DFT results

Within DFT (r2SCAN), In2SnS [I-42d] (+3% biaxial strain in the (001) plane) is found to have a computed band gap of 0.00 eV.

Within N12, ordered Cs$_{2}$RbSb$_{0.5}$P$_{0.5}$ [P$\bar{6}$m2] is found to have a computed band gap of 0.00 eV.